Computed values

r2SCAN+rVV10 gives HfW3C2As2 (P3m1) a density of states within about 0.2 eV of the Fermi level of 0.437 states/eV per atom.
revTPSS predicts that InTi$_3$ (#221) has a density of states within about 0.2 eV of the Fermi level of 1.015 states/eV per atom.